With rev-vdW-DF2, we obtain for Al(acac)I adsorbed on Al-terminated Ni2Al3(10-11) (acac: acetylacetonate) a d_Al–I of the adsorbed species of 2.52 Å.